DFT results

[RPBE-D3(0) on r2SCAN+rVV10 geometries] one HF molecule on free-standing monolayer h-BN, 13-atom hole (three rings about one B), 9 rim atoms each with one H (remark: r2SCAN+rVV10 missed its lab check on the few such cases measured; partly strain, at r2SCAN+rVV10's lattice constant): translocation barrier measured from the physisorption minimum = 0.084 eV
[r2SCAN+rVV10] single NO molecule on suspended graphene with one H-terminated nanopore (one six-atom ring missing, one H on each of 6 rim atoms) (remark: r2SCAN+rVV10 missed its lab check on the few such cases measured; a lower site may be missing): translocation barrier measured from the physisorption minimum = 1.43 eV